{"compound": "adatom of silicon on the Si–Ta-terminated (101) facet of Ta2Si in the CuAl2 structure", "system": "bulk-terminated, minimum-surface-energy termination", "method": "RPBE + transition-state theory with r²SCAN vibrations", "remark": "the same calculation in r2SCAN missed its lab check on pure metals' adatoms; this ideal face wouldn't be stable in equilibrium; the path runs obliquely to this direction", "log10 of the defect diffusion coefficient along [-1-11] in cm²/s at 300 °C": -19.0}
{"compound": "bare cobalt(0001)", "system": "tetrakis(dimethylamido)hafnium adsorbed on a full inhibitor layer of butanethiol (bound by BuSH → C4H9S* + ½ H2; 6.1 per nm²), lateral cell area: 1.47 nm²", "method": "r²SCAN+rVV10", "remark": "not checked against measurements", "molecular adsorption energy (negative if bound) [eV]": -0.52}